First-principles data

[HSE06 hybrid DFT] zinc-blende boron arsenide, zinc at the boron position, lowest formation energy configuration for each q (remark: not checked against measurements): one third of the trace of the isotropic elastic dipole tensor, Tr(P)/3, in the -1 charge state with the Fermi energy at the valence-band edge (positive if the defect expands the lattice) = 13.2 eV